According to r2SCAN, Sr2Bi2O7 [Imma] has a lattice constant a of 7.813 Å, a lattice constant b of 10.81 Å, a lattice constant c of 7.893 Å, a density of 7.026 g/cm³ and a mean distance to the nearest neighbour of 2.154 Å.
At the r2SCAN level, Ni2AuAg [Fm-3m] (on the lattice of Ni2AuSn) shows a density of states within about 0.2 eV of the Fermi level of 1.178 states/eV per atom, a mean Fermi velocity of 2.410 10⁵ m/s, a spin polarisation near the Fermi level of -70.63 % and a largest spin moment on one atom of 0.469 μB.
At the PET-OMAD-S (machine-learned potential) level, MgTaPt2 [P4/mmm] shows a volume of 15.7 Å³ per atom.
At the r2SCAN level, ZrAuGa [F-43m] shows a formation energy of -0.66 eV per atom.
At the r2SCAN level, MoPt2 [I4/mmm] (remark: doubtful: the average over energy may be far from the value at the Fermi level itself, and can even change the other way) shows a density of states within about 0.2 eV of the Fermi level of 0.703 states/eV per atom.
According to r2SCAN, Ba2Zn4Bi3P [C222] (+3% biaxial strain in the (001) plane, other dimensions held) has a mean distance to the nearest neighbour of 2.904 Å, a shortest distance from P to its first shell of neighbours of 2.621 Å and a longest distance from P to its first shell of neighbours of 2.621 Å.
At the r2SCAN level, NdRh2Pt3 [Cmmm] (remark: doubtful) shows a density of states within about 0.4 eV of the Fermi level of 1.189 states/eV per atom.
At the HSE06 level, AgAlTe2 [R-3m] shows a computed smallest direct gap of 1.516 eV. As measured, AgAlTe2 (chalcopyrite, I-42d) has a band gap of 2.35 eV.